rev-vdW-DF2 gives the band of the Hf-O stretch of O bonded to Ge and Hf (mixed with the motion of the slab's own bonds; Ge-O stretch of O bonded to Ge and Hf; 2 modes per cell) at the reacting site after the step O-H* + Hf(NEtMe)4 → O-Hf(NEtMe)3* + HNEtMe on Ge(100)-(2×1), with one OH and one H on each dimer, and every OH on the same side of the row (1.3 nm² cell) (remark: the product may have lower forms) a harmonic wavenumber (intensity-weighted mean) of 310 cm-1. rev-vdW-DF2 gives the band of the rock of NH2 bonded to Si (one mode per cell) at the reacting site after the step N-HfCl2(NH2)* + NH3 → N-HfCl(NH2)2* + HCl (earlier: HfCl4 binds at N-H and loses Cl as HCl, then NH3 replaces the grafted group's Cl with NH2, releasing HCl) on β-phase Si3N4 (0001) surface with areal densities of 6.0 NH2/nm² and 6.0 NH/nm² (in-plane cell area of 1.5 nm²) (remark: such values missed their lab check in r2SCAN+rVV10; the product may have lower forms; less sure, as it couples to atoms that were held) a harmonic wavenumber of 898 cm-1. r2SCAN+rVV10 gives the band of the bend of OH bonded to three Hf (the higher in wavenumber of 2 such; one mode per cell) at the reacting site after the step O-H* + O-MoO2Cl* → (O)2MoO2* + HCl (earlier: MoO2Cl2 binds at O-H and loses Cl as HCl) on hydroxylated monoclinic HfO2(-111), with 2.3 terminal OH and 2.3 bridging OH per nm² (1.3 nm² cell) (remark: such values missed their lab check in r2SCAN+rVV10; other bonds also changed, which the equation doesn't show; the product may have lower forms) a harmonic wavenumber of 860 cm-1 and a harmonic wavenumber with D in place of H of 650 cm-1. r2SCAN+rVV10 predicts that a gain peak (mostly the O-H stretch of weakly hydrogen-bonded OH bonded to Si) in the infrared difference spectrum (after less before, reacting groups only, field normal to the surface, 20 cm-1 line width) of the step O-Ru(C5H5)* + H2O + H2O → O-Ru(OH)* + CpH + H2O (earlier: RuCp2 binds at O-H and loses Cp as CpH) on α-cristobalite SiO2(101) surface with 4.9 single silanol groups per nm² (in-plane cell area of 1.6 nm²) (remark: such values missed their lab check in r2SCAN+rVV10; the product may have lower forms) has a harmonic wavenumber of 3757 cm-1.